First-principles data

We ran HSE12s on the neutral Mn vacancy in MnAu2Al (P4/mmm, no. 123) (32-atom supercell) (remark: not the ground state) and found that its density of states within about 0.4 eV of the Fermi level is 0.281 states/eV per atom, its spin polarisation near the Fermi level is -18.56 %, its net spin moment of the cell is 31.71 μB and its largest spin moment on one atom is 4.594 μB.
When Pt2Sn3 (P63/mmc, no. 194) is calculated with mBEEF, the density of states within about 0.4 eV of the Fermi level is 0.302 states/eV per atom.
We ran GAM on neutral antisite Sb on the Bi sublattice in Sr3Pd6Bi2Sb (P-3m1, no. 164) (36-atom supercell) and found that its density of states within about 0.4 eV of the Fermi level is 0.345 states/eV per atom.
When LaAl2Si2 (P-3m1, no. 164) is calculated with MS1, the density of states within about 0.4 eV of the Fermi level is 0.326 states/eV per atom.
When a Cl-on-Te substitution in Zr2N2Te (P63/mmc, no. 194) (site fraction 1/6) is calculated with HSEsol, the density of states within about 0.4 eV of the Fermi level is 0.083 states/eV per atom.
When Ba2SrMnS6 (Fm-3m) is calculated with OFR2, the density of states within about 0.4 eV of the Fermi level is 0.756 states/eV per atom, the spin polarisation near the Fermi level is -2.49 % and the largest spin moment on one atom is 2.736 μB.
When a La-on-Sr substitution (18-fold site) in Sr3Ag9In2 (C2/m, no. 12) (site fraction 1/6) is calculated with HSE06, the density of states within about 0.4 eV of the Fermi level is 0.390 states/eV per atom.
When Mn substituting for Fe (site 1 of 2) in Fe6AlGe (P-6m2) (1 in 18) is calculated with HISS, the density of states within about 0.4 eV of the Fermi level is 0.291 states/eV per atom, the spin polarisation near the Fermi level is -19.57 %, the net spin moment of the cell is 51.49 μB and the largest spin moment on one atom is 3.880 μB.